Computed values

Si: the Si(001) surface with 1 B, 1 Ge and 1 Si added, structure 4cddc2 by PBEsol => total energy change from the initial state -1.84 eV